Formula; Symmetry; System; Method; Remark; Result
an As vacancy near the interface of Al2O3 on cation-terminated In0.5Ga0.5As(001); -; 7.9 Å into the In0.5Ga0.5As from interface 1, the upper cation-terminated (001) face of In0.5Ga0.5As against Al2O3, at a site bonded to 2 Ga + 2 In, Fermi level at the VBM of In0.5Ga0.5As, against grey As; HISS; "one site in one model; not converged with the cell's size; not checked against measurements"; defect formation energy in charge state -1 4.35 eV
unsupported (101) nanosheet comprising 6 cationic layers of t-ZrO₂ (P42/nmc); -; planes indexed in a 3.6 Å × 3.6 Å × 5.2 Å cell, no surface passivation, 2 substitutional Nd (Zr site, 2nd cation layer) and 1 vacant O site per 45 Å² cell; one-shot HSE06 on r2SCAN+rVV10 orbitals and geometries; "the same calculation in r2SCAN+rVV10 missed its lab check; the doped film is only metastable with the dopants in the middle; includes a rearrangement of a face with the dopants in the middle"; ΔE_seg from the slab center, negative if favorable -0.461 eV per Nd
Al₃Ir; P6₃/mmc; free-standing (112̄0) slab, 0.64 nm thick,, 3-monolayer film, J ∥ [0001], 300 K; RPBE on rescaled r2SCAN geometries; not checked against measurements; "ballistic conductance divided by width (G_b/W) 3.57 G₀/nm; ballistic conductance per unit cross-sectional area 0.427 ×10¹⁵ S/m²; ballistic conductance per unit area relative to bulk 1.13; σ/σ_bulk (same constant τ) 0.987"
zinc blende InP; -; Co on the In site (CoIn), -1 charge state with 3 unpaired e⁻; HSE06 (partly with r2SCAN force constants) + T-matrix; "not checked against measurements; the defect's scattering is probably a little low; a charged defect's resonance can depend on the cell's size; leaves out scattering by the defect's spin or reorientation"; lowest-lying phonon scattering resonance frequency, phase-shift derived, sharp or broad 3.0 THz
C on N's site near the interface of Al2O3 on GaN(0001); -; 6.1 Å into the GaN from interface 2, the N face, (000-1), of GaN against Al2O3; HISS; "one site in one model; the same calculation in HSE06 missed its lab check"; "thermodynamic charge-state transition energy (+1/0) from the valence band top of GaN 0.39 eV; thermodynamic charge-state transition energy (0/-1) from the valence band top of GaN 1.11 eV"
Sn adatom on free-standing monolayer InSe; -; -; DFT-HSE06; such sites, shapes and spins missed their lab check; "spin magnetic moment per supercell, charge state -1 1 μB; distance from Sn to the nearest Se atom, charge state q = -1 2.68 Å; vertical distance of Sn above the outermost atomic plane, charge -1 2.09 Å; Bader charge of Sn for the defect in charge state -1 0.51 e"
reaction PtCl2(CO)2* → PtCl2(CO)* + CO* on Si-terminated PtSi(011) (axes b < a < c) precovered with 3.8 N(CH3)2 per nm²; -; A = 1.58 nm²; rev-vdW-DF2; "this method missed its lab check on clean surfaces' barriers; an adsorbed state may be short-lived; it may split as it lands; DFT didn't follow the whole path"; E_a from the adsorbed reactant 0.44 eV
glassy Si₄O₅N₂; -; reaction Si-O + HBr → Si-Br + H-O of one molecule with one Si-O bond, site selected as typical, Si–O distance 1.66 Å, first shell of 3 O and 1 N for the attacked Si and 2 Si for the leaving O, Si–O–Si = 93°; rev-vdW-DF2 on r2SCAN+rVV10 geometries; "the same calculation in r2SCAN+rVV10 missed its lab check on reaction energies; a learned potential made the glass; the attacked bond doesn't fully break"; energy change on reaction, starting from the free gas and the gas-free glass (negative when favoured) 1.18 eV
hexagonal La2O3; P-3m1; Ge on La's site next to N on O's site, charge +3, spin 1/2, on the O site with 4 La at a mean 2.39 Å, about C1 symmetry, nucleus: La with 7 O at 2.30 to 2.82 Å, 3.64 Å from the atom with the most spin; DD-PBE0 on HSE06 geometries; -; integrated spin magnetization in the atom's Voronoi volume 0.004 electrons
a shorted capacitor of polar (Pca21) HfO2 (001) between Re(0001) electrodes; -; 8 cation planes thick, hcp Re strained to fit the film, abrupt single-domain model, polarization counted from cubic fluorite; r2SCAN+rVV10; "this method missed its lab check; the electrode is strained by up to 5.3%; includes any change in the interface's bonding"; "switching-induced shift of the electron injection barrier (P away from minus toward the electrode) -1.35 eV; effective charge-screening length l_eff -0.087 Å"
B1 PbSe; -; Cl on the Se site (ClSe); DFT-HSE06; -; "shortest Cl–Pb separation, defect charge +1 3.19 Å; distance of the Cl atom from the lattice site, charge +1 0.01 Å"
bare Ir(111); -; "Br atom (bonded to Si, and to Ir of the surface; one of 3 alike) of intact adsorbed SiBr4, coverage 0.98 per nm²"; PBEsol ΔSCF on r2SCAN+rVV10 geometries; "not checked against measurements; at best metastable, as a reacted form is lower"; Br 3d5/2 BE shift (after adding the work function of the surface without adsorbates, reference: Br attached to Si in SiBr₄ vapor) -2.10 eV